Calculated properties

mBEEF predicts that ZrTiGe in P-62m, hexagonal has a calculated band gap of 0.00 eV.
rVV10 predicts that a sheet of In4Ga2Te3Se3 in Cm (2 layers) has a calculated band gap of 0.50 eV.